Relaxed structures from a DFT study of these cases:
- a 2-atom Fe cluster on bare CoSi2(111), ending in a Si-Co-Si trilayer
- a single Fe adatom on bare CoSi2(111), ending in a Si-Co-Si trilayer
- a 3-atom Fe cluster on bare CoSi2(111), ending in a Si-Co-Si trilayer
- a 4-atom Fe cluster on bare CoSi2(111), ending in a Si-Co-Si trilayer
- a 5-atom Fe cluster on bare CoSi2(111), ending in a Si-Co-Si trilayer
- a 6-atom Fe cluster on bare CoSi2(111), ending in a Si-Co-Si trilayer

They can include metastable forms and reference structures, such as a clean host or a free molecule. Learned potentials proposed many of the starting structures, and made any amorphous part.

A slab (Co27Fe5Si54, net moment 13.6 μB), relaxed in RPBE with the first 27 atoms held:
86
Lattice="11.2586 0 0 -5.6293 9.7502 0 0 0 26.1" pbc="T T F"
Si 0 0 2
Si 3.753 0 2
Si 7.506 0 2
Si -1.876 3.25 2
Si 1.876 3.25 2
Si 5.629 3.25 2
Si -3.753 6.5 2
Si 0 6.5 2
Si 3.753 6.5 2
Co 0 2.167 2.766
Co 3.753 2.167 2.766
Co 7.506 2.167 2.766
Co -1.876 5.417 2.766
Co 1.876 5.417 2.766
Co 5.629 5.417 2.766
Co -3.753 8.667 2.766
Co 0 8.667 2.766
Co 3.753 8.667 2.766
Si 1.876 1.083 3.532
Si 5.629 1.083 3.532
Si 9.382 1.083 3.532
Si 0 4.333 3.532
Si 3.753 4.333 3.532
Si 7.506 4.333 3.532
Si -1.876 7.584 3.532
Si 1.876 7.584 3.532
Si 5.629 7.584 3.532
Si -1.882 5.419 5.047
Si -0.02 2.172 5.059
Si 3.755 2.17 5.069
Si 7.509 2.167 5.061
Si 1.876 5.425 5.059
Si 5.64 5.419 5.064
Si -3.751 8.645 5.061
Si 0 8.661 5.064
Si 3.749 8.669 5.065
Co 1.855 1.07 5.893
Co 5.632 1.087 5.912
Co 9.382 1.087 5.947
Co -0.013 4.342 5.915
Co 3.757 4.344 5.923
Co 7.523 4.336 5.932
Co -1.877 7.564 5.934
Co 1.876 7.581 5.938
Co 5.628 7.585 5.935
Si 1.884 3.255 6.722
Si -1.87 9.739 6.725
Si 9.376 3.243 6.797
Si 5.637 3.261 6.759
Si 0.004 6.514 6.791
Si 3.755 6.506 6.788
Si 7.498 6.498 6.789
Si 1.874 9.748 6.781
Si 5.609 9.738 6.785
Si 1.887 1.097 8.144
Si 5.617 1.07 8.239
Si 0.024 4.337 8.169
Si 9.381 1.087 8.282
Si 3.723 4.335 8.251
Si 7.54 4.326 8.269
Si -1.849 7.58 8.271
Si 1.852 7.579 8.277
Si 5.618 7.598 8.274
Co 3.722 0.004 9.087
Co 7.491 0.003 9.129
Co 1.862 3.216 9.103
Co 5.641 3.265 9.091
Co -3.751 6.497 9.141
Co 3.745 6.495 9.144
Co 0.009 0.028 9.172
Co -1.839 3.248 9.198
Co 0.011 6.486 9.183
Si 7.498 2.171 9.761
Si 5.631 5.42 9.772
Si -0.013 8.678 9.837
Si 3.739 8.664 9.768
Si 3.839 2.248 9.875
Si -3.767 8.544 9.934
Si -1.964 5.476 9.954
Si 1.982 5.465 10.024
Si -0.147 2.074 10.185
Fe 1.881 1.004 10.532
Fe 0.005 4.364 10.498
Fe 3.982 0.411 11.465
Fe 1.861 3.175 11.531
Fe 1.99 0.977 12.792

A slab (Co27Fe6Si54, net moment 17.2 μB), relaxed in r2SCAN+rVV10 with the first 27 atoms held:
87
Lattice="11.2586 0 0 -5.6293 9.7502 0 0 0 26.1" pbc="T T F"
Si 0 0 2
Si 3.753 0 2
Si 7.506 0 2
Si -1.876 3.25 2
Si 1.876 3.25 2
Si 5.629 3.25 2
Si -3.753 6.5 2
Si 0 6.5 2
Si 3.753 6.5 2
Co 0 2.167 2.766
Co 3.753 2.167 2.766
Co 7.506 2.167 2.766
Co -1.876 5.417 2.766
Co 1.876 5.417 2.766
Co 5.629 5.417 2.766
Co -3.753 8.667 2.766
Co 0 8.667 2.766
Co 3.753 8.667 2.766
Si 1.876 1.083 3.532
Si 5.629 1.083 3.532
Si 9.382 1.083 3.532
Si 0 4.333 3.532
Si 3.753 4.333 3.532
Si 7.506 4.333 3.532
Si -1.876 7.584 3.532
Si 1.876 7.584 3.532
Si 5.629 7.584 3.532
Si 7.499 2.15 5.034
Si 0.003 2.163 5.035
Si 3.749 2.167 5.045
Si -1.876 5.419 5.04
Si 1.888 5.424 5.032
Si 5.609 5.424 5.034
Si -3.758 8.676 5.036
Si 0.011 8.678 5.032
Si 3.739 8.663 5.038
Co 9.381 1.076 5.839
Co 0.011 4.342 5.831
Co 7.483 4.326 5.817
Co -1.867 7.595 5.83
Co 5.617 7.593 5.84
Co 1.862 1.081 5.871
Co 5.63 1.082 5.866
Co 3.748 4.342 5.869
Co 1.866 7.582 5.862
Si 3.743 0.022 6.647
Si 7.507 -0.001 6.645
Si 1.884 3.243 6.649
Si 5.603 3.243 6.645
Si 9.376 3.241 6.574
Si 0.004 6.51 6.644
Si 3.746 6.513 6.648
Si 7.487 6.511 6.573
Si 5.614 9.749 6.652
Si 0.011 4.327 8.036
Si 7.488 4.33 8.024
Si -1.883 7.606 8.035
Si 9.381 1.092 8.12
Si 5.629 7.588 8.12
Si 1.878 1.091 8.161
Si 5.609 1.091 8.154
Si 3.743 4.323 8.156
Si 1.85 7.574 8.151
Co -1.874 3.256 8.883
Co -3.753 6.512 8.881
Co 7.51 0.005 8.957
Co 1.845 3.26 8.989
Co 5.639 3.264 8.982
Co -0.018 6.497 9.016
Co 3.752 6.515 8.961
Co -1.891 9.731 8.985
Co 5.609 9.746 8.977
Si 3.742 2.17 9.53
Si -1.902 5.412 9.511
Si 3.734 8.67 9.534
Si 0.003 2.075 9.711
Si 7.481 2.08 9.704
Si 1.959 5.455 9.678
Si 5.535 5.455 9.705
Si -3.838 8.732 9.709
Si 0.065 8.737 9.674
Fe 0.019 4.339 10.413
Fe 7.472 4.322 10.389
Fe -1.867 7.613 10.41
Fe 9.367 3.173 11.24
Fe 7.422 6.542 11.236
Fe -1.678 5.542 11.856

A slab (Co27Fe6Si54, net moment 16.9 μB), relaxed in r2SCAN+rVV10 with the first 27 atoms held:
87
Lattice="11.2586 0 0 -5.6293 9.7502 0 0 0 26.1" pbc="T T F"
Si 0 0 2
Si 3.753 0 2
Si 7.506 0 2
Si -1.876 3.25 2
Si 1.876 3.25 2
Si 5.629 3.25 2
Si -3.753 6.5 2
Si 0 6.5 2
Si 3.753 6.5 2
Co 0 2.167 2.766
Co 3.753 2.167 2.766
Co 7.506 2.167 2.766
Co -1.876 5.417 2.766
Co 1.876 5.417 2.766
Co 5.629 5.417 2.766
Co -3.753 8.667 2.766
Co 0 8.667 2.766
Co 3.753 8.667 2.766
Si 1.876 1.083 3.532
Si 5.629 1.083 3.532
Si 9.382 1.083 3.532
Si 0 4.333 3.532
Si 3.753 4.333 3.532
Si 7.506 4.333 3.532
Si -1.876 7.584 3.532
Si 1.876 7.584 3.532
Si 5.629 7.584 3.532
Si -0.003 2.167 5.033
Si 3.753 2.167 5.038
Si 7.503 2.164 5.031
Si -1.883 5.428 5.03
Si 1.879 5.428 5.04
Si 5.622 5.43 5.042
Si -3.754 8.654 5.036
Si -0.011 8.674 5.047
Si 3.75 8.658 5.039
Co 1.869 1.073 5.831
Co 9.38 1.077 5.845
Co -0.009 4.348 5.838
Co 7.502 4.337 5.831
Co 5.63 1.103 5.86
Co 3.75 4.335 5.855
Co -1.889 7.575 5.861
Co 1.87 7.587 5.857
Co 5.627 7.596 5.88
Si 9.377 3.25 6.615
Si 1.875 3.255 6.597
Si 5.613 3.262 6.648
Si 3.745 6.503 6.626
Si -1.869 9.746 6.632
Si -0.006 6.522 6.651
Si 7.492 6.511 6.657
Si 1.856 9.747 6.651
Si 5.622 9.746 6.666
Si 1.871 1.061 8.049
Si 7.537 4.318 8.025
Si 5.625 1.096 8.146
Si 9.379 1.081 8.057
Si -0.027 4.338 8.055
Si 3.727 4.311 8.142
Si -1.883 7.594 8.149
Si 1.845 7.611 8.145
Si 5.639 7.629 8.174
Co 3.746 0.019 8.948
Co 1.819 3.202 8.93
Co 3.736 6.506 8.926
Co 7.492 0.022 8.989
Co 9.397 3.218 8.988
Co 5.639 3.281 8.995
Co -0.014 6.503 8.992
Co 7.503 6.483 9
Co -0.002 0.076 9.065
Si -0.02 8.681 9.523
Si -3.743 8.59 9.637
Si 3.86 2.2 9.677
Si 1.941 5.503 9.682
Si 5.517 5.495 9.657
Si 3.733 8.575 9.651
Si 7.328 2.099 9.884
Si -1.878 5.586 9.885
Si 0.006 2.134 10.236
Fe 7.443 4.378 10.279
Fe 1.989 1.042 10.381
Fe 9.294 1.026 10.366
Fe 0.038 4.396 10.355
Fe 2.077 3.367 11.193
Fe 9.316 3.319 11.348

A slab (Co27Fe6Si54, net moment 16.6 μB), relaxed in r2SCAN+rVV10 with the first 27 atoms held:
87
Lattice="11.2586 0 0 -5.6293 9.7502 0 0 0 26.1" pbc="T T F"
Si 0 0 2
Si 3.753 0 2
Si 7.506 0 2
Si -1.876 3.25 2
Si 1.876 3.25 2
Si 5.629 3.25 2
Si -3.753 6.5 2
Si 0 6.5 2
Si 3.753 6.5 2
Co 0 2.167 2.766
Co 3.753 2.167 2.766
Co 7.506 2.167 2.766
Co -1.876 5.417 2.766
Co 1.876 5.417 2.766
Co 5.629 5.417 2.766
Co -3.753 8.667 2.766
Co 0 8.667 2.766
Co 3.753 8.667 2.766
Si 1.876 1.083 3.532
Si 5.629 1.083 3.532
Si 9.382 1.083 3.532
Si 0 4.333 3.532
Si 3.753 4.333 3.532
Si 7.506 4.333 3.532
Si -1.876 7.584 3.532
Si 1.876 7.584 3.532
Si 5.629 7.584 3.532
Si -0.012 2.164 5.03
Si 3.758 2.171 5.024
Si 7.518 2.171 5.028
Si -1.879 5.406 5.03
Si 1.881 5.413 5.03
Si 5.625 5.419 5.037
Si -3.763 8.665 5.023
Si 0.001 8.667 5.028
Si 3.767 8.672 5.027
Co 1.877 1.083 5.831
Co 5.639 1.087 5.849
Co -1.89 7.581 5.842
Co 1.887 7.592 5.834
Co 9.378 1.077 5.881
Co 0.002 4.33 5.857
Co 3.744 4.322 5.864
Co 7.509 4.332 5.861
Co 5.636 7.595 5.864
Si 3.757 0.001 6.625
Si -1.873 3.249 6.65
Si 0.001 6.491 6.607
Si 3.769 6.49 6.645
Si 7.516 0.007 6.676
Si 11.251 0.003 6.668
Si 1.867 3.254 6.66
Si 5.631 3.266 6.664
Si 7.491 6.488 6.664
Si 1.903 1.066 8.027
Si 1.898 7.595 8.05
Si 5.637 1.081 8.061
Si 3.748 4.328 8.147
Si 7.479 4.339 8.147
Si 0.013 4.356 8.14
Si -1.882 7.603 8.058
Si 9.36 1.052 8.172
Si 5.624 7.58 8.15
Co -1.877 3.254 8.944
Co 0.02 6.557 8.935
Co 0.023 0.006 9.004
Co 3.782 0.007 8.991
Co 1.865 3.223 9.002
Co 5.616 3.246 8.998
Co -3.753 6.503 8.999
Co 3.741 6.493 8.958
Co 1.828 9.715 9.062
Si 5.617 5.422 9.533
Si 3.836 8.694 9.648
Si -0.107 2.216 9.674
Si 7.591 2.22 9.669
Si -1.904 5.31 9.693
Si 1.911 5.302 9.688
Si 3.734 2.351 9.889
Si -3.888 8.58 9.884
Si 0.035 8.675 10.156
Fe 1.825 1.106 10.292
Fe 5.641 1.178 10.37
Fe -1.901 7.517 10.36
Fe 1.972 7.507 10.382
Fe 0.006 6.282 11.201
Fe 3.684 0.009 11.364

A slab (Co27Fe6Si54, net moment 16.7 μB), relaxed in r2SCAN+rVV10 with the first 27 atoms held:
87
Lattice="11.2586 0 0 -5.6293 9.7502 0 0 0 26.1" pbc="T T F"
Si 0 0 2
Si 3.753 0 2
Si 7.506 0 2
Si -1.876 3.25 2
Si 1.876 3.25 2
Si 5.629 3.25 2
Si -3.753 6.5 2
Si 0 6.5 2
Si 3.753 6.5 2
Co 0 2.167 2.766
Co 3.753 2.167 2.766
Co 7.506 2.167 2.766
Co -1.876 5.417 2.766
Co 1.876 5.417 2.766
Co 5.629 5.417 2.766
Co -3.753 8.667 2.766
Co 0 8.667 2.766
Co 3.753 8.667 2.766
Si 1.876 1.083 3.532
Si 5.629 1.083 3.532
Si 9.382 1.083 3.532
Si 0 4.333 3.532
Si 3.753 4.333 3.532
Si 7.506 4.333 3.532
Si -1.876 7.584 3.532
Si 1.876 7.584 3.532
Si 5.629 7.584 3.532
Si 7.503 2.147 5.028
Si 0.006 2.161 5.029
Si 3.754 2.167 5.039
Si -1.874 5.418 5.035
Si 1.893 5.424 5.025
Si 5.612 5.423 5.028
Si -3.754 8.674 5.029
Si 0.015 8.677 5.025
Si 3.743 8.661 5.029
Co 9.385 1.072 5.844
Co 0.016 4.341 5.838
Co 7.488 4.322 5.825
Co -1.861 7.593 5.838
Co 5.621 7.591 5.844
Co 1.867 1.077 5.877
Co 5.637 1.079 5.874
Co 3.753 4.341 5.874
Co 1.872 7.581 5.87
Si 9.384 3.235 6.595
Si 7.493 6.508 6.595
Si 3.752 0.018 6.671
Si 1.892 3.24 6.671
Si 5.609 3.238 6.669
Si 0.014 6.508 6.668
Si 3.753 6.51 6.674
Si 1.885 9.745 6.674
Si 5.62 9.745 6.675
Si 7.493 4.325 8.039
Si 9.386 1.085 8.131
Si 0.022 4.324 8.051
Si -1.873 7.605 8.051
Si 5.633 7.585 8.131
Si 1.886 1.088 8.173
Si 5.617 1.087 8.168
Si 3.75 4.319 8.168
Si 1.86 7.573 8.164
Co -1.863 3.248 8.901
Co -3.747 6.511 8.901
Co 7.519 0 8.986
Co 1.854 3.255 9.006
Co 5.649 3.26 9.001
Co -0.01 6.494 9.036
Co 3.761 6.51 8.985
Co -1.882 9.727 9.006
Co 5.617 9.742 8.997
Si -1.894 5.406 9.528
Si 3.752 2.166 9.555
Si 3.747 8.663 9.563
Si 0.017 2.068 9.734
Si 7.491 2.078 9.732
Si 1.971 5.446 9.709
Si 5.545 5.447 9.733
Si -3.829 8.73 9.734
Si 0.074 8.734 9.71
Fe 0.027 4.334 10.431
Fe 7.491 4.324 10.406
Fe -1.862 7.605 10.431
Fe 9.382 3.176 11.266
Fe 7.442 6.536 11.265
Fe -1.644 5.551 11.867

A slab (Co27Fe6Si54, net moment 16.7 μB), relaxed in r2SCAN+rVV10 with the first 27 atoms held:
87
Lattice="11.2586 0 0 -5.6293 9.7502 0 0 0 26.1" pbc="T T F"
Si 0 0 2
Si 3.753 0 2
Si 7.506 0 2
Si -1.876 3.25 2
Si 1.876 3.25 2
Si 5.629 3.25 2
Si -3.753 6.5 2
Si 0 6.5 2
Si 3.753 6.5 2
Co 0 2.167 2.766
Co 3.753 2.167 2.766
Co 7.506 2.167 2.766
Co -1.876 5.417 2.766
Co 1.876 5.417 2.766
Co 5.629 5.417 2.766
Co -3.753 8.667 2.766
Co 0 8.667 2.766
Co 3.753 8.667 2.766
Si 1.876 1.083 3.532
Si 5.629 1.083 3.532
Si 9.382 1.083 3.532
Si 0 4.333 3.532
Si 3.753 4.333 3.532
Si 7.506 4.333 3.532
Si -1.876 7.584 3.532
Si 1.876 7.584 3.532
Si 5.629 7.584 3.532
Si 0.002 2.168 5.034
Si 3.769 2.174 5.024
Si 7.489 2.174 5.027
Si -1.878 5.424 5.029
Si 1.891 5.427 5.024
Si 5.619 5.411 5.027
Si 3.75 8.649 5.027
Si -3.747 8.662 5.029
Si 0.001 8.667 5.039
Co 1.892 1.092 5.838
Co 9.364 1.073 5.825
Co 0.015 4.342 5.838
Co 7.497 4.342 5.844
Co 5.632 7.572 5.844
Co 5.63 1.092 5.873
Co 3.748 4.33 5.871
Co -1.886 7.578 5.876
Co 1.884 7.58 5.873
Si 9.369 3.259 6.594
Si 5.63 9.735 6.594
Si 1.89 3.258 6.67
Si 5.63 3.26 6.674
Si -0.001 6.519 6.669
Si 3.762 6.495 6.674
Si 7.496 6.495 6.675
Si -1.86 9.74 6.669
Si 1.856 9.739 6.668
Si 1.897 1.074 8.048
Si 9.367 1.075 8.038
Si 0.002 4.356 8.048
Si 7.509 4.335 8.129
Si 5.633 7.586 8.129
Si 5.627 1.071 8.166
Si 3.735 4.323 8.164
Si -1.868 7.588 8.171
Si 1.864 7.588 8.166
Co -1.871 3.262 8.9
Co -5.616 9.749 8.9
Co 3.731 0.005 9.002
Co 7.524 0.011 8.999
Co 1.865 3.243 9.042
Co 5.637 3.261 8.985
Co -0.006 6.478 9.002
Co 3.766 6.502 8.985
Co 7.494 6.493 8.995
Si -0.021 2.154 9.525
Si 5.625 5.414 9.562
Si -0.001 8.666 9.552
Si 3.851 2.196 9.711
Si 7.423 2.198 9.731
Si -1.953 5.48 9.732
Si 1.951 5.487 9.711
Si -3.736 8.569 9.732
Si 3.739 8.579 9.731
Fe 1.907 1.084 10.424
Fe 9.368 1.075 10.402
Fe 0.015 4.359 10.424
Fe 9.334 3.285 11.268
Fe 5.636 9.691 11.268
Fe 0.261 2.318 11.859

A slab (Co27Fe6Si54, net moment 14.3 μB), relaxed in RPBE with the first 27 atoms held:
87
Lattice="11.2586 0 0 -5.6293 9.7502 0 0 0 26.1" pbc="T T F"
Si 0 0 2
Si 3.753 0 2
Si 7.506 0 2
Si -1.876 3.25 2
Si 1.876 3.25 2
Si 5.629 3.25 2
Si -3.753 6.5 2
Si 0 6.5 2
Si 3.753 6.5 2
Co 0 2.167 2.766
Co 3.753 2.167 2.766
Co 7.506 2.167 2.766
Co -1.876 5.417 2.766
Co 1.876 5.417 2.766
Co 5.629 5.417 2.766
Co -3.753 8.667 2.766
Co 0 8.667 2.766
Co 3.753 8.667 2.766
Si 1.876 1.083 3.532
Si 5.629 1.083 3.532
Si 9.382 1.083 3.532
Si 0 4.333 3.532
Si 3.753 4.333 3.532
Si 7.506 4.333 3.532
Si -1.876 7.584 3.532
Si 1.876 7.584 3.532
Si 5.629 7.584 3.532
Si -0.013 2.164 5.063
Si 3.758 2.168 5.057
Si 7.521 2.174 5.06
Si -1.878 5.406 5.06
Si 1.879 5.417 5.059
Si 5.623 5.418 5.065
Si -3.765 8.664 5.053
Si -0.001 8.667 5.061
Si 3.769 8.672 5.056
Co 1.876 1.082 5.905
Co 5.646 1.089 5.921
Co 0.003 4.33 5.925
Co 3.741 4.321 5.926
Co 7.505 4.336 5.929
Co -1.895 7.579 5.911
Co 1.89 7.596 5.901
Co 5.636 7.589 5.935
Co 9.377 1.075 5.954
Si 3.764 0.001 6.732
Si 0.002 6.499 6.72
Si 7.513 0.004 6.791
Si -1.874 3.252 6.76
Si 1.864 3.252 6.774
Si 5.628 3.265 6.774
Si 3.764 6.487 6.759
Si 7.496 6.49 6.786
Si 5.623 9.749 6.781
Si 1.917 1.057 8.155
Si 5.634 1.075 8.191
Si -1.875 7.609 8.18
Si 1.895 7.588 8.169
Si 9.355 1.043 8.291
Si 3.74 4.326 8.253
Si 7.478 4.341 8.26
Si 0.013 4.37 8.254
Si 5.621 7.571 8.264
Co 3.798 0.002 9.122
Co 5.605 3.246 9.147
Co -1.879 3.256 9.091
Co 3.736 6.481 9.114
Co 0.02 6.574 9.07
Co 1.864 3.227 9.157
Co -3.747 6.504 9.17
Co -5.609 9.74 9.158
Co 1.819 9.707 9.224
Si 5.615 5.421 9.726
Si 3.831 8.681 9.847
Si -0.118 2.215 9.884
Si 7.59 2.219 9.863
Si -1.867 5.307 9.913
Si 1.882 5.299 9.902
Si 3.729 2.364 10.125
Si -3.9 8.569 10.134
Si 0.039 8.688 10.447
Fe 1.809 1.11 10.454
Fe -1.891 7.516 10.531
Fe 5.646 1.195 10.568
Fe 1.962 7.495 10.562
Fe 0.007 6.346 11.449
Fe 3.646 0.032 11.534

A slab (Co27Fe6Si54, net moment 15.1 μB), relaxed in RPBE with the first 27 atoms held:
87
Lattice="11.2586 0 0 -5.6293 9.7502 0 0 0 26.1" pbc="T T F"
Si 0 0 2
Si 3.753 0 2
Si 7.506 0 2
Si -1.876 3.25 2
Si 1.876 3.25 2
Si 5.629 3.25 2
Si -3.753 6.5 2
Si 0 6.5 2
Si 3.753 6.5 2
Co 0 2.167 2.766
Co 3.753 2.167 2.766
Co 7.506 2.167 2.766
Co -1.876 5.417 2.766
Co 1.876 5.417 2.766
Co 5.629 5.417 2.766
Co -3.753 8.667 2.766
Co 0 8.667 2.766
Co 3.753 8.667 2.766
Si 1.876 1.083 3.532
Si 5.629 1.083 3.532
Si 9.382 1.083 3.532
Si 0 4.333 3.532
Si 3.753 4.333 3.532
Si 7.506 4.333 3.532
Si -1.876 7.584 3.532
Si 1.876 7.584 3.532
Si 5.629 7.584 3.532
Si 5.621 5.412 5.049
Si 0 2.167 5.07
Si 3.771 2.175 5.058
Si 7.487 2.174 5.06
Si -1.881 5.424 5.061
Si 1.893 5.429 5.058
Si 3.75 8.647 5.06
Si -3.749 8.66 5.061
Si -0.001 8.666 5.069
Co 1.893 1.09 5.912
Co 9.362 1.071 5.901
Co 0.014 4.344 5.912
Co 3.756 4.335 5.934
Co 7.492 4.344 5.913
Co -1.884 7.579 5.946
Co 5.632 7.566 5.913
Co 5.631 1.087 5.951
Co 1.88 7.583 5.951
Si 9.368 3.261 6.704
Si 5.631 9.732 6.704
Si 1.895 3.261 6.768
Si 5.63 3.256 6.79
Si -0.003 6.519 6.782
Si 3.759 6.498 6.79
Si 7.499 6.497 6.79
Si -1.861 9.738 6.782
Si 1.86 9.74 6.79
Si 1.897 1.078 8.17
Si 9.377 1.081 8.161
Si 7.509 4.336 8.242
Si 0.006 4.354 8.17
Si 5.633 7.585 8.242
Si 5.626 1.068 8.289
Si 3.745 4.329 8.267
Si -1.87 7.587 8.281
Si 1.861 7.588 8.289
Co -1.873 3.261 9.05
Co -5.618 9.748 9.05
Co 5.636 3.253 9.148
Co 3.759 6.505 9.148
Co 7.538 0.019 9.183
Co 1.888 3.257 9.165
Co -0.017 6.474 9.171
Co 7.498 6.496 9.156
Co -1.907 9.749 9.171
Si -0.005 2.164 9.72
Si 0.001 8.667 9.742
Si 5.623 5.413 9.765
Si 3.837 2.191 9.908
Si 1.94 5.478 9.908
Si 7.421 2.211 9.963
Si -1.961 5.477 9.964
Si -3.743 8.563 9.964
Si 3.748 8.572 9.963
Fe 1.87 1.08 10.601
Fe 9.381 1.083 10.582
Fe -0.006 4.33 10.601
Fe 9.271 3.294 11.491
Fe 5.611 9.632 11.491
Fe 0.169 2.264 12.08
